First-principles data

formula & space group & system & functional & remark & result \\
\hline
C$_{10}$H$_9$BrClNO$_2$ & P2$_1$ & at 8 GPa & r²SCAN+rVV10+SOC & doubtful: the cell isn't fully relaxed & theoretical lowest direct band-gap energy E$_{dir}$ 3.746 eV \\
HgInAs & C2/m & - & DFT-PBEsol & - & cell volume per atom 23.4 Å^3/atom \\
SrCu & I4/mmm & - & DFT-HSE06 & - & formation enthalpy 0.00 eV atom⁻¹ \\
Ti$_6$Nb$_3$FeCo$_2$ & Cmmm & - & DFT-PBEsol & - & cell volume per atom 14.8 Å^3/atom \\